First-principles data

one Pb atom on a suspended graphene membrane with two adjacent carbon atoms missing
functional: RPBE on r2SCAN+rVV10 geometries
remark: not checked against measurements; the highest hop lies on one face, not in the crossing; leaving the opening costs more
penetration barrier through the sheet from the most stable site: 0.84 eV

one Hf atom on a perfect, vacancy-free 1T-PtS₂ ML sheet (freestanding)
functional: HSE06+rVV10 on r2SCAN+rVV10 geometries
remark: not checked against measurements
penetration barrier through the sheet from the most stable site: 3.00 eV

one In atom on free-standing graphene with a trivacancy
functional: RPBE on r2SCAN+rVV10 geometries
remark: not checked against measurements; leaving the opening costs more; this method shows no barrier at that structure
penetration barrier through the sheet from the most stable site: -0.23 eV

one Au atom on suspended single-layer 1H-WS₂ with a vacancy cluster of one W plus three nearest-neighbour S atoms, cut from the top face
functional: RPBE on r2SCAN+rVV10 geometries
remark: not checked against measurements; leaving the opening costs more
penetration barrier through the sheet from the most stable site: 0.59 eV